monoclinic S3Zr (space group No. 11), Ga_S (site 2 of 3), site fraction 1/36 by PET-OMat-S+D3(BJ) (machine-learned potential) → substitution energy 1.05 eV
trirutile-type Bi2MgO6, N_O (site 1 of 2), site fraction 1/24 by PBEsol → substitution energy 4.38 eV
CrB-type BNb, Ir_Nb, site fraction 1/14 by HSE06 (remark: doubtful: it includes the strain energy of another functional's geometry) → substitution energy 2.13 eV
tetragonal In5Rh (space group No. 140), Pb_In (10-fold site), site fraction 1/20 by PBEsol → substitution energy 0.53 eV
VNiSi (space group P3m1), Ga substituting for Si (next to 4 Ni and 6 V), 1 in 12 by N12 (remark: doubtful: it includes the strain energy of another functional's geometry) → substitution energy 0.70 eV
CaI3Tl, Cd_Tl in a sheet, site fraction 1/6 by PET-OMat-S+D3(BJ) (machine-learned potential) → substitution energy 1.35 eV
La2W2O9 (space group P-1), Ti substituting for La (site 1 of 2), 1 in 4 by r2SCAN → substitution energy 4.49 eV
orthorhombic Co8MoTaTi2 (space group No. 25), Mg_Ti (next to 12 Co, 2 Ta and 2 Ti), site fraction 1/4 by PBEsol → substitution energy 1.15 eV
Zn2SeTe (space group Cm), Bi substituting for Te (site 2 of 3), 1 in 9 by BLYP (remark: doubtful: it includes the strain energy of another functional's geometry) → substitution energy 1.93 eV
tetragonal Au2In3Sb (space group No. 115), Ga_Au, site fraction 1/8 by SevenNet-l3i5 (machine-learned potential) → substitution energy 0.75 eV
hexagonal N3W2 (space group No. 194), S_N (3-fold site), site fraction 1/24 by vdW-DF-C09 (remark: doubtful: it includes the strain energy of another functional's geometry) → substitution energy -1.39 eV
stannite CdCu2GeTe4, Pb_Cd, site fraction 1/5 by HSE06 (remark: doubtful: it includes the strain energy of another functional's geometry) → substitution energy 0.95 eV